First-principles data

- MgScZr2 [Pmm2, #25], (1 1 0) slab, thickness t = 10.3 Å: HSE06 work function Φ 3.88 eV
- CaO8S2Sr [P-3m1, #164], N_O center (1-fold site), 1 out of 24: r2SCAN lattice parameter along the a axis 5.278 Å, c-axis lattice parameter 7.398 Å, average distance from the dopant site to its nearest neighbor 1.551 Å, volume change per atom 0.364 %
- chalcopyrite AgAlS2, Sc_Ag center, 1 out of 8: WC (remark: doubtful: the moment doesn't fit the electron count, so bands are partly filled on this k-mesh) cell spin magnetic moment 1.71 Bohr magnetons, maximum spin magnetic moment on a single atom 0.990 Bohr magnetons
- Hf3NiSi3 [C2/m, #12], Co_Ni center, 1 out of 6: r2SCAN lattice parameter along the a axis 9.719 Å, lattice parameter b 3.808 Å, c-axis lattice parameter 12.78 Å, doped-site bond distance d_avg, averaged over the 4 nearest neighbours 2.296 Å, volume change per atom -0.042 %
- CuNiTe, (001) film, ~12 Å thick, indexed on the ordered crystal's axes, outermost Cu replaced by Fe: r2SCAN net magnetic moment μ 0.60 μ_B/atom
- CaInZn [P-62m, #189], (10-10) slab, thickness t = 6.3 Å: r²SCAN+rVV10 (remark: doubtful) density of states within about 0.2 eV of the Fermi energy 0.793 states/eV per atom
- HfInPtRh [I-4m2, #119]: LDA density of states within about 0.2 eV of the Fermi energy 0.412 states/eV per atom, Fermi-surface average of v_F 2.555 10⁵ m/s
- Hf4SSe4Te3 [P1, #1], Zr_Hf center (next to 2 Se and 4 Te), 1 out of 8: r²SCAN+D3(BJ) density of states within about 0.4 eV of the Fermi energy 0.175 states/eV per atom
- Cs2Ge3Te5 [C2/m, #12]: HSE06 calculated energy gap 0.23 eV
- SrAu3Ag2 [P6/mmm], Cu substituting for Au, 1 in 18: r²SCAN+D4+SOC (remark: doubtful: it includes the strain energy of another functional's geometry) substitutional energy 0.50 eV
- As2HgSn [I-42d, #122], He_i⁰ center, 32-atom supercell, referenced to the pure elements: r²SCAN+rVV10 (remark: doubtful: it includes the strain energy of another functional's geometry) formation energy E_f 0.52 eV
- Cd7MgSSe7 [P3m1, #156], Ga_Cd center (site 6 of 7), 1 out of 21: r2SCAN (remark: doubtful: the k-mesh, or the interpolation on it, may be too coarse) doped-site bond distance d_avg, averaged over the 4 nearest neighbours 2.542 Å